With optB86b-vdW, we obtain for the (010) surface of Al2O3 in C2/c (5.7 Å film) a CBM depth below vacuum of 3.77 eV. Measurements on Al2O3 (phase not stated) find an electron affinity of 1.35 eV.
With r2SCAN+SOC, we obtain for the AuIn₄Sb (112̄0) surface in R3̄m (6.9-Å-thick slab) (remark: doubtful: it includes the strain energy of another functional's geometry) a surface energy σ of 0.47 J m-2.
With r2SCAN, we obtain for Sc₃HfN₄ in Cmmm an a-axis lattice constant of 6.376 Å, a unit-cell parameter b of 9.005 Å, a c of 3.187 Å, a ρ of 6.704 g/cm³, a nearest-neighbor distance averaged over all atoms of 2.238 Å and an average bond length from Sc to its 6 closest atoms of 2.262 Å.
Calculations on Ge_Sb (site 6 of 6) in InAl₅Sb₆ in Pm (site fraction 1/12) with r2SCAN+rVV10 (remark: doubtful: it includes the strain energy of another functional's geometry) yield a substitution energy E_sub of 1.02 eV.
With r2SCAN, we obtain for the Sc₄O (110) surface in Cmce (8.4-Å-thick slab) a N(E) within ~0.2 eV of E_F of 1.443 states/eV per atom.
Calculations on a sheet of HfPt3Se8 in C2/m (1 layer) with r2SCAN+D3(BJ) yield a calculated band-gap energy of 0.92 eV.
Calculations on the Cd₂GeSe₄ (101) surface in I4̄2m (10.5-Å-thick slab) with r2SCAN yield a CBM depth below vacuum of 4.06 eV.
Calculations on S_Ge[0] in Y₆Ge₂Se₃S in P1̄ (36-atom supercell, referenced to the pure elements) with HSE06 (remark: doubtful: it includes the strain energy of another functional's geometry) yield a formation energy of -1.95 eV.